{"compound": "W2Si", "space_group": "I4/mcm", "method": "SevenNet-l3i5 (machine-learned potential)", "E_form [eV per atom]": -0.17}
{"compound": "Ga2Al3P5", "space_group": "R3m", "system": "at 4 GPa", "method": "r²SCAN", "cell length a [angstrom]": 3.814, "lattice parameter c [angstrom]": 46.71, "D_calc [g/cm³]": 3.176, "nearest-neighbor distance averaged over all atoms [angstrom]": 2.334}
{"compound": "scheelite-type BaWO4", "space_group": "I41/a", "system": "+2.4% shear strain between [110] and [001]", "method": "r2SCAN+rVV10", "calculated Eg^dir [eV]": 5.271}
{"compound": "cadmium cyanamide (CdCN2)", "space_group": "I-4m2, #119", "method": "HISS", "calculated Eg^dir [eV]": 4.981}
{"compound": "Ag2MgHgF6", "space_group": "R-3, #148", "method": "rev-vdW-DF2", "atomic volume [Å³ per atom]": 14.2}
{"compound": "Ba3OS2", "space_group": "P-3m1, #164", "system": "+1.6% uniaxial strain along [1-100]", "method": "r²SCAN", "remark": "without LO-TO splitting", "highest optical phonon frequency at Γ [cm⁻¹]": 298}
{"compound": "Zr2ZnSi2", "space_group": "C2/c, #15", "method": "PET-OMat-S (machine-learned potential)", "atomic volume [Å³ per atom]": 17.0}
{"compound": "Sr2TlInCl2Br4", "space_group": "Pm", "method": "GGA-PBEsol", "conduction-band effective mass [mₑ]": 0.78}
{"compound": "BaCu2As2", "space_group": "P4/nmm, #129", "system": "on the lattice of BaCu2Sb2", "method": "HISS", "N(E) within ~0.2 eV of EF [states/eV per atom]": 0.355}
{"compound": "MgScGe2", "space_group": "P4/mmm, #123", "method": "HSE", "atomic volume [Å³ per atom]": 18.5}
{"compound": "ordered Sn0.25Si0.75O2", "space_group": "C2/m, #12", "method": "r²SCAN", "calculated Eg^dir [eV]": 4.324}
{"compound": "CuAl2Se3Br", "space_group": "Cm", "system": "on the lattice of CuAl2Se3I", "method": "GGA-PBEsol", "remark": "doubtful", "εs": 8.2}
{"compound": "TaNbV2C3", "space_group": "R3m", "method": "WC", "N(E) within ~0.2 eV of EF [states/eV per atom]": 0.526}
{"compound": "Ge2NiF6", "space_group": "P-3, #147", "method": "HSE", "calculated Eg [eV]": 4.99}
{"compound": "CdHg2Zn3Se6", "space_group": "P3m1, #156", "method": "PET-MAD-S 1.6+D3(BJ) (machine-learned potential)", "remark": "without LO-TO splitting", "highest optical phonon frequency at Γ [cm⁻¹]": 235}
{"compound": "B5P3Sb2", "space_group": "R3m, #160", "method": "SevenNet-0+D3(BJ) (machine-learned potential)", "atomic volume [Å³ per atom]": 14.0}
{"compound": "In2ScAl2N5", "space_group": "R3m, #160", "method": "GGA-PBEsol", "hole effective mass (harmonic mean over directions) [mₑ]": 0.639, "G_Hill [GPa]": 61.53, "E_Hill [GPa]": 163.4, "second-order elastic constant C11 [GPa]": 262.8, "second-order elastic constant C12 [GPa]": 108.3}
{"compound": "TaRhNi4", "space_group": "F-43m, #216", "method": "r²SCAN", "N(E) within ~0.2 eV of EF [states/eV per atom]": 1.030}
{"compound": "Ba6Co2NiGe3", "space_group": "Cm, #8", "method": "r²SCAN", "total magnetic moment per atom [Bohr magnetons per atom]": 0.22}
{"compound": "HfNbP2", "space_group": "R3m, #160", "method": "GGA-PBEsol", "remark": "without LO-TO splitting", "highest optical phonon frequency at Γ [cm⁻¹]": 405}
{"compound": "AlB2-type ScZn2", "method": "SevenNet-0 (machine-learned potential)", "G_Hill [GPa]": 24.84, "E_Hill [GPa]": 67.81, "largest normal-mode wavenumber at the simulation cell's Brillouin-zone center [cm⁻¹]": 202.5, "Poisson's ratio (Voigt–Reuss–Hill average)": 0.365, "polycrystalline P-wave velocity [km/s]": 4.595, "aggregate shear-wave velocity VS [km/s]": 2.119}
{"compound": "Ca4AsSeSCl", "space_group": "I-4m2, #119", "method": "GGA-PBEsol", "bulk modulus K [GPa]": 48}
{"compound": "AuPd3", "space_group": "I4/mmm", "method": "BEEF-vdW", "calculated Eg [eV]": 0.00}
{"compound": "Li2LuBiTe4", "space_group": "P2/m", "method": "PET-OMAD-S (machine-learned potential)", "remark": "without LO-TO splitting", "highest optical phonon frequency at Γ [cm⁻¹]": 210}